With rev-vdW-DF2, we obtain for the splitting of Al(CH<sub>3</sub>)<sub>3</sub>* into Al(CH<sub>3</sub>)<sub>2</sub>* and CH<sub>3</sub>* on the RuAl(100) surface with aluminum as the outermost layer (remark: this method puts whole depositions too far uphill) a reaction energy with each species adsorbed separately of 0.43 eV.
Calculations on Ge<sub>Ta</sub> in θ-TaN with PBEsol (remark: a doubtful electronic state; not checked against measurements) yield a lowest eigenvalue of the elastic dipole tensor (positive for lattice expansion) of -0.5 eV, a middle principal value of the elastic dipole tensor P<sub>ij</sub> (positive = expands the crystal) of -0.5 eV and a highest principal component of the elastic dipole tensor, P<sub>max</sub> (positive for expansion of the host) of 8.5 eV.
Calculations on a free-standing 0.64 nm thick (100) film of TiN (Fm-3m) (3 atomic layers, with 5.6 Cl atoms/nm² adsorbed in an ordered layer on the top face) with PBEsol on rescaled r2SCAN geometries (remark: this method missed its lab check on elements' work functions) yield a work function Φ averaged over both faces of 4.29 eV.
With PBE0-D3(BJ)//ωB97X-D3(BJ), we obtain for the gas-phase dissociative ionization e⁻ + n-C4F9 → C2F5⁺ + C2F4 + 2 e⁻ (parent molecule: nonafluorobutyl radical) (remark: not checked against measurements) a thermochemical reaction threshold ΔE(0 K) of 10.77 eV.
Calculations on Os_Ir at the (111) CTB in Ir (Fm-3m, no. 225) with r2SCAN (remark: not checked against measurements) yield a segregation energy at the site closest to the fault plane (negative = bound) of -0.040 eV.
Calculations on an In atom (bonded to 5 O at 2.05 to 2.25 Å) in amorphous In-Ga-Zn oxide (In:Ga:Zn = 5:1:6) (defect-free, quenched sample 2) with r2SCAN with semicore states (remark: such values missed their lab check, which had only other elements; a learned potential made the glass) yield a nuclear quadrupole interaction constant C_Q(¹¹⁵In) of 178 MHz.
With r2SCAN-D4//ωB97X-D3(BJ), we obtain for the gas-phase ion-pair formation e⁻ + TaCpCl4 → TaCpCl3⁺ + Cl⁻ + e⁻ (remark: not checked against measurements) a thermochemical reaction threshold ΔE(0 K) of 6.10 eV.
With r2SCAN+rVV10, we obtain for a ferroelectric Pca2_1 Hf<sub>0.5</sub>Zr<sub>0.5</sub>O<sub>2</sub>(111) film sandwiched between Ru(0001) electrodes under short-circuit conditions (6 cation planes thick, ordered alloy, at -2% biaxial strain, hcp Ru strained to fit the film, abrupt single-domain model, polarization counted from cubic fluorite, at the interface that the polarization points away from) (remark: not checked against measurements) an interfacial separation (outermost film cations to first electrode plane) of 2.96 Å, an interface-plane rumpling on the electrode side of 0.14 Å, a Bader charge per unit area of the electrode half nearer the interface of 1.51 e/nm², a mean Bader charge q<sub>Bader</sub> of the film's outermost O of -1.25 e and a maximum protrusion of film oxygen beyond the film's outermost cations of 1.02 Å.
With r2SCAN ΔSCF on r2SCAN+rVV10 geometries, we obtain for an N atom (bonded to 2 C and Hf) of intact adsorbed HfCp(NMe2)3 on SiO<sub>2</sub> (amorphous, dried, strained and exposed Si, free OH: 1.4/nm²) (0.69 nm⁻² coverage) (remark: not checked against measurements; one small patch, and a learned potential made the glass; the surface is metastable, as it has a lower form; partly dissociated, with a bond stretched by over 18%) a shift in N 1s core-electron binding energy (CEBE) from N coordinated to 2 C and one Hf in an isolated HfCp(NMe2)3 molecule of 1.59 eV, a N 1s BE shift (initial-state only, vs. N bound to 2 C and Hf in CpHf(NMe2)3 gas) of 2.34 eV and a final-state contribution to the N 1s core-level shift relative to N bonded to 2 C and Hf in gas-phase HfCp(NMe2)3 of -0.75 eV.
Calculations on organosilicate glass (SiCOH) with two methyl groups to three Si with PBEsol on r2SCAN+rVV10 cells (remark: the glass is a bond-switching model) yield a theoretical bandgap including band-tail states of 5.66 eV.
With transition-state theory on rev-vdW-DF2//r2SCAN+rVV10, we obtain for the reaction O-H* + MoCl5 → O-MoCl4* + HCl at a full inhibitor layer of ethanol (bound by EtOH + OH* → C2H5O* + H2O; 4.7 per nm²), less one molecule per cell, on OH-terminated amorphous Ta<sub>2</sub>O<sub>5</sub> (4.7 OH nm⁻²) (cell footprint 1.27 nm², gas pressure set to 10 Pa) (remark: not checked against measurements; a surface atom is drawn up, over an unknown barrier; from a constrained structure, not a true saddle; one patch of a glass that a learned potential made; the slab has a lower form; the top may be a constrained point on the way into the layer; with estimated vibrations) a log10 of the site-normalized net reaction rate in s⁻¹ at 250 °C, with competing channels neglected of -1.1, a log10 of the site-normalized net reaction rate in s⁻¹ at 400 °C, with competing channels neglected of -0.9 and a log10 of the site-normalized net reaction rate in s⁻¹ at 550 °C, with competing channels neglected of -0.7.
Calculations on the reaction Ru(tmm)(CO)3 → Ru(tmm)(CO)2* + CO (Ru(tmm)(CO)3 = tricarbonyl(trimethylenemethane)ruthenium) at a full inhibitor layer of aniline (bound by aniline + OH* → C6H6N* + H2O; 4.2 per nm²) on OH-terminated amorphous HfO<sub>2</sub> (6.7 OH nm⁻²) (1.19 nm² supercell) with optB88-vdW//r2SCAN+rVV10 (remark: not checked against measurements; a surface atom is drawn up, over an unknown barrier; from a constrained structure, not a true saddle; one patch of a glass that a learned potential made) yield an energy of the transition state with respect to the separated reactants of 2.71 eV, a surface reaction barrier starting from the adsorbed state of 3.33 eV and a ΔE<sub>TS</sub>, inhibited minus uninhibited surface, each at its best site of 2.13 eV.